First-principles data

* reaction Al(CH3)2* + RuCl2(CO)3* → Al(CH3)2Cl* + RuCl(CO)3* on the Al/Ru-terminated RuAl(110) surface: rev-vdW-DF2 (remark: the saddle is only one stage's, and another may be higher; the barrier may be too low, as DFT didn't follow the whole path; the barrier may be far too high, as the path may not begin at the reactant's lowest pose; DFT didn't follow the whole path) breaking Ru-Cl bond distance at the TS 3.19 Å, transition-state Al–Cl distance for the bond being formed 2.20 Å, ν_imag of the transition state (magnitude, slab frozen) 33 1/cm, net Bader charge on the adsorbate in the activated complex -2.39 e, ZPE(TS) − ZPE(reactant state) -0.04 eV